Calculated properties

1. o-hafnia in No. 29, Mo-on-Hf substitution, in the growth that favours it most: r2SCAN with HSE06 band edges formation energy with Fermi level at valence band top (charge +2) -4.20 eV, formation energy with Fermi level at valence band top (charge +1) -1.85 eV, formation energy with Fermi level at valence band top (charge 0) 0.83 eV, formation energy with Fermi level at valence band top (charge -1) 4.81 eV, formation energy with Fermi level at valence band top (charge -2) 9.99 eV, formation energy with Fermi level at valence band top (charge -3) 15.25 eV
2. Ag1 Au1 Cu1 Zn1 in No. 119: r²SCAN field gradient Vzz (Au) 3.01 ×10²¹ V/m², field gradient's asymmetry (Au) 0.00, quadrupole coupling size (Au) 39.8 MHz, highest NQR line (Au) 19.9 MHz, field gradient Vzz (Zn) -0.17 ×10²¹ V/m²